Calculated properties

According to r2SCAN meta-GGA, ordered Sn₀.₅Ge₀.₅ in C2/m (P = 4 GPa) has an a-axis lattice constant of 14.00 angstrom, a lattice parameter b of 4.244 angstrom, a c of 7.362 angstrom, a mass density of 5.894 g/cm3, a mean NN distance of 2.510 angstrom and a shortest center-to-vertex distance in the Ge coordination polyhedron of 2.419 angstrom. At the r2SCAN meta-GGA level, Ga3 P1 Sb2 in P3m1 shows an a-axis lattice constant of 4.169 angstrom, a c of 20.65 angstrom, a mass density of 5.168 g/cm3 and a mean NN distance of 2.516 angstrom. According to r2SCAN meta-GGA, zinc molybdenum oxide (Zn₃MoO₆) in R3 (biaxial ε∥ = -2%, (0001) plane) has an a-axis lattice constant of 5.080 angstrom, a c of 14.07 angstrom, a mass density of 6.148 g/cm3, a mean NN distance of 1.890 angstrom, a shortest center-to-vertex distance in the Mo coordination polyhedron of 1.820 angstrom and a distance from Mo to its farthest first-shell neighbor of 1.820 angstrom. According to DFT (PBEsol), ordered Hf₀.₅Zr₀.₅Mn₂ in F4̄3m has an a-axis lattice constant of 6.905 angstrom, a mass density of 9.874 g/cm3, a mean NN distance of 2.580 angstrom, a shortest center-to-vertex distance in the Zr coordination polyhedron of 2.863 angstrom and a distance from Zr to its farthest first-shell neighbor of 2.990 angstrom. According to r2SCAN meta-GGA, PbSn5Te6 in C2/m has an a-axis lattice constant of 7.840 angstrom, a lattice parameter b of 13.57 angstrom, a c of 7.841 angstrom, a mass density of 6.612 g/cm3, a mean NN distance of 3.176 angstrom and a β (conventional cell) of 109.4 °. According to r2SCAN meta-GGA, C2 O6 Sr1 Zn1 in R3̄ has an a-axis lattice constant of 4.907 angstrom, a c of 16.63 angstrom, a mass density of 3.922 g/cm3, a mean NN distance of 1.492 angstrom, a shortest center-to-vertex distance in the Sr coordination polyhedron of 2.534 angstrom and a distance from Sr to its farthest first-shell neighbor of 2.534 angstrom. In experiments on TaNbWMo (bcc, Im-3m), the density is 13.7 g/cm³. According to r2SCAN meta-GGA, TaNbWMo in I4/mmm has an a-axis lattice constant of 4.555 angstrom, a c of 12.89 angstrom, a mass density of 13.75 g/cm3, a mean NN distance of 2.785 angstrom, a shortest center-to-vertex distance in the W coordination polyhedron of 2.789 angstrom and a distance from W to its farthest first-shell neighbor of 2.799 angstrom. According to r2SCAN meta-GGA, intermetallic Rh₂In₃ in P3̄m1 has an a-axis lattice constant of 4.488 angstrom, a c of 5.493 angstrom, a mass density of 9.536 g/cm3, a mean NN distance of 2.723 angstrom, a shortest center-to-vertex distance in the Rh coordination polyhedron of 2.719 angstrom and a distance from Rh to its farthest first-shell neighbor of 3.072 angstrom.